{"formula": "Y6GaAl2", "sg": "Immm, orthorhombic", "case": "(101)-oriented surface, terminated by half a plane of Ga, with Y beneath", "xc": "r²SCAN", "change in distance of the outermost Ga atoms from the slab midplane on relaxation [angstrom]": -0.65}